First-principles data

Si2H6* on Mo(111) by detailed balance with unit sticking on optB88-vdW//rev-vdW-DF2 (remark: the same calculation in rev-vdW-DF2 missed its lab check on binding energies; some starts fell apart, so it may be short-lived) → log10 of the desorption rate constant in s⁻¹ at 200 °C -3.2, log10 of the desorption rate constant in s⁻¹ at 300 °C 0.3, log10 of the desorption rate constant in s⁻¹ at 400 °C 2.7
CHCOH* on Ru(0001) by detailed balance with unit sticking on optB88-vdW//rev-vdW-DF2 (remark: the same calculation in rev-vdW-DF2 missed its lab check on binding energies) → log10 of the desorption rate constant in s⁻¹ at 200 °C -18.6, log10 of the desorption rate constant in s⁻¹ at 300 °C -12.3, log10 of the desorption rate constant in s⁻¹ at 400 °C -7.8